DFT results

Calculations on the reaction N2H4* → NH2NH* + H* on Ru(10-15) precovered with 8.9 O per nm² (1.35 nm² cell) with rev-vdW-DF2 (remark: the layer rearranges into a higher form than its reference, and a lower one may exist; the search may have missed a lower arrangement of the layer) yield a TS N···H distance (bond cleavage) of 1.61 angstrom, a ν‡ (magnitude of the imaginary frequency, fixed slab) of 887 cm⁻¹, a net Bader charge of the adsorbate at the transition state of 0.03 e and a ZPE(TS) − ZPE(reactant state) of -0.23 eV.
Calculations on the reaction CH2NH* → CH2N* + H* on Al/Cu-terminated η2-CuAl(001) (axes b < c < a) with rev-vdW-DF2 yield a TS N···H distance (bond cleavage) of 1.58 angstrom, a ν‡ (magnitude of the imaginary frequency, fixed slab) of 1050 cm⁻¹, a net Bader charge of the adsorbate at the transition state of -0.98 e and a ZPE(TS) − ZPE(reactant state) of -0.24 eV.
Calculations on HN(CH3)2* → N(CH3)2* + H*, Al/Cu-terminated θ-CuAl2(101) with rev-vdW-DF2 yield a TS N···H distance (bond cleavage) of 1.60 angstrom, a ν‡ (magnitude of the imaginary frequency, fixed slab) of 810 cm⁻¹, a net Bader charge of the adsorbate at the transition state of -0.59 e and a ZPE(TS) − ZPE(reactant state) of -0.25 eV.